{"formula": "La substituting for Zr in a TiN(001)/monoclinic ZrO2(010)/TiN(001) stack carrying 5.5 extra O atoms per nm²", "case": "2.8 Å from the electrode surface plane at interface 1, coordinated by 7 O, 9.2×10¹³ cm⁻²", "xc": "DFT-r2SCAN", "remark": "one site in one model", "Bader electron transfer from the defect to the electrode": -0.21, "minimum bond length at the La atom (La–O bond) [Å]": 2.22, "Bader charge of the La atom [e]": 2.15}
{"formula": "Al_Hf defect in an MIM stack of orthorhombic Hf0.5Zr0.5O2 between W(001) electrodes", "case": "o-phase Hf0.5Zr0.5O2, distance to outer electrode plane 3.1 Å (interface 1), site CN = 6 (O), 7.5×10¹³ cm⁻²", "xc": "DFT-HSE06", "remark": "one site in one model", "Bader electron transfer from the defect to the electrode": -0.37, "Bader charge of the Al atom [e]": 2.57}